the reaction SiClF* → SiF* + Cl* on Si/Ti-terminated Ti5Si3(0001) was studied in harmonic transition-state theory on RPBE//rev-vdW-DF2 (remark: the program warned about an electronic state; its magnetic state may differ from rev-vdW-DF2's; the barrier may be too low, as DFT didn't follow the whole path), where its log10 k_fwd (s⁻¹) at 200 °C equals 9.5, its log10 k_fwd (s⁻¹) at 300 °C equals 10.2 and its log10 k_fwd (s⁻¹) at 400 °C equals 10.7.

the H-transfer step from adsorbed CH3CHI to the Ru(0001) surface, CH3CHI* → CH2CHI* + H* was studied in r²SCAN+rVV10//rev-vdW-DF2 (remark: the same calculation in rev-vdW-DF2 missed its lab check; a reactant or product has no intact minimum; further bonds break past the saddle), where its E_a from the adsorbed reactant equals 0.05 eV.

a shorted capacitor of tetragonal (P4mm) PbTiO3 (001) between SrO-ended SrRuO3(001) electrodes (17 cation planes thick, ending in TiO2, cubic perovskite SrRuO3 strained to fit the film, abrupt single-domain model, with Sn in place of all the outermost cations at its top interface, at the top electrode) was studied in RPBE on r²SCAN+rVV10 geometries (remark: the same calculation in r2SCAN+rVV10 missed its lab check; sensitive to spin; a band edge is near the Fermi level in r2SCAN+rVV10, so carriers may spill into the film; carriers spilled into the film in r2SCAN+rVV10, so barriers and fields reflect a pinned band edge, not the interface; includes any change in the interface's bonding), where its switching-induced shift of the electron injection barrier (P away from minus toward the electrode) equals 1.19 eV.

the aqueous cleavage of the Ti-N bond of Ti(OH)3-NH2 (a cluster model of the oxidised surface of a nitride of Ti) by H3PO4 (3 further explicit waters, etchant at 1 mol/L, a path on which the metal first binds the new group) was studied in PBE0-D3(BJ)/SMD//B3LYP-D4 (remark: this method missed its lab check; includes the metal's uptake of water; the metal may hold too few waters), where its ΔG of the reactant complex vs. separated reactants (25 °C) equals -22.8 kJ/mol, its G(TS1) − G(separated reactants) for Ti–O formation at 25 °C equals -15.7 kJ/mol, its Gibbs free energy of the first intermediate (bond intact, new non-water ligand on the metal) relative to the separated reactants at 25 °C equals -54.0 kJ/mol, its Gibbs free energy of TS2 (Ti–O bond formation) relative to the separated reactants at 25 °C equals -23.1 kJ/mol, its ΔG of the second intermediate vs. separated reactants (bond intact, new ligand other than H2O on the metal, 25 °C) equals -49.7 kJ/mol and its ΔG‡ for Ti-N cleavage with H transfer via TS3 measured from the separated reactants at 25 °C equals -11.1 kJ/mol.

Within DD-RSH-CAM, interstitial Pd in ZrO2 (Pca21) (remark: a lower state may be missing; less sure for a partly filled d or f shell; this method missed its lab check) is found to have an ε(1+/2+) − E_v of 3.07 eV, an E_c − ε(1+/2+) of 3.40 eV, an ε(0/1+) − E_v of 3.77 eV and an E_c − ε(0/1+) of 2.69 eV.

The (10-12) facet of Al5 W1 (P6322) (outer planes as cut: Al2/AlW/Al2/Al2 at depths of 0.0/0.5/1.0/1.5 Å) was studied in rev-vdW-DF2 (remark: not checked against measurements), where its workfunction equals 4.54 eV.

Within HSE06 hybrid DFT, Zn-for-W substitution in a freestanding 2H-phase WS2 monolayer (remark: such values missed their lab check) is found to have an ε(0/1+) − E_v of 0.26 eV, an E_c − ε(0/1+) of 2.11 eV, a CTL (+1/0) w.r.t. vacuum of -5.86 eV, an ε(1-/0) − E_v of 1.23 eV, an E_c − ε(1-/0) of 1.13 eV and a CTL (0/-1) w.r.t. vacuum of -4.88 eV.

An O atom (bonded to 2 Ga and 1 Zn; 3.51 Å from the defect) at an O vacancy holding one H (charge +1; as H on metal; the missing O was bonded to 1 In, 1 Ga and 1 Zn; nearest metals Ga at 2.0 Å, Zn at 2.3 Å, In at 2.7 Å, Zn at 3.3 Å and Zn at 3.5 Å) in amorphous phase of In-Ga-Zn-O with 1:3:6 cation stoichiometry was studied in HSE06 on r²SCAN geometries (remark: such values missed their lab check; a learned potential made the glass; includes a lasting rearrangement of the glass), where its oxygen-17 quadrupolar coupling C_Q equals 5.29 MHz.

Mo/N-terminated β-Mo2N(001) with adsorbed MoF2 was studied in rev-vdW-DF2, where its net adsorbate charge (Bader partitioning of the electron density) equals -0.69 e, its work function shift on adsorption at 1 adsorbate per 1.08 nm² equals 0.01 eV and its upper end of the adsorbate's harmonic vibrational spectrum equals 498 cm-1.

interstitial N in a stack of monoclinic HfO2(010) between Mo(110) electrodes (1.4 Å from the electrode's outer plane at interface 1, 9.4×10¹³ per cm²) was studied in HSE06 hybrid DFT (remark: one site in one model), where its ΔN_Bader of the electrode due to the defect (positive for electrons gained) equals -1.27 and its atoms-in-molecules (AIM) net charge on the nitrogen atom equals -1.67 e.

TS1 (GeH2(SiH3)-OH + H3PO4, Ge–O cleavage, SiGe cluster model, aq.) (3 further explicit waters, etchant at 1 mol/L, associative path; at this point: Ge-O forms and H transfer) was studied in B3LYP-D4/C-PCM, where its Ge–O distance to the leaving group equals 1.955 Å, its imaginary frequency magnitude equals 309 cm-1, its incipient Ge–O bond length equals 2.446 Å and its ∠(forming bond, bond to LG) equals 173 degrees.

the formation of [GeF2(OH)2(H2O)2] from [GeF(OH)3(H2O)] and HF in aqueous solution was studied in ωB97M-V/SMD//B3LYP-D4 with no outer waters (remark: not checked against measurements, and ωB97M-V/SMD's mean absolute error on binding constants is 8.1 log units), where its common logarithm of the reaction equilibrium constant at 25 °C equals 0.8 and its standard Gibbs free energy of reaction at 25 °C equals -4.4 kJ/mol.